DFT results

crystal & symmetry & system & functional & result \\
\hline
TiTaC2 & R-3m & +3% biaxial strain in the (0001) plane & PBEsol & theoretical E$_g$ 0.0 eV \\
GeBi$_3$SbTe$_7$ & P3m1 & -1.2% isotropic strain within the (0001) plane & rev-vdW-DF2 & orientationally averaged effective hole mass (harmonic average) 0.076 m_0; energy relative to the unstrained structure 1.905 meV per atom; mean biaxial stress (tension positive) -0.782 GPa \\
Ca$_3$La$_3$Sn$_2$ & Pmmm & - & optB88-vdW & lowest optical-branch frequency at the BZ center (negative for an imaginary mode) 48.96 cm^-1 \\
Cu$_2$NBr & P-4m2 & - & PBEsol & formation energy per atom 0.4 eV/atom \\